Computed values

formula & symmetry & system & theory & remark & result \\
\hline
CdLi$_6$Zn & R-3m & point defect $\mathrm{Au_{Li}}$ (next to 1 Cd, 10 Li and 3 Zn), on 1 of 24 sublattice sites & LAK & doubtful: it includes the strain energy of another functional's geometry & substitution energy -1.1 eV \\
MoW & P2$_1$/m & (001) surface, film thickness 10.4 Å & AM05 & - & density of states within about 0.2 eV of the Fermi level 0.736 states/eV per atom \\
Ge$_2$N$_4$Sn & P2$_1$/m & (010) surface, film thickness 4.8 Å & DFT-PBEsol & - & ionization energy 5.9 eV \\
In$_2$Pt & Fm-3m & (111) surface, film thickness 14.9 Å & DFT-PBE & - & density of states within about 0.2 eV of the Fermi level 0.420 states/eV per atom \\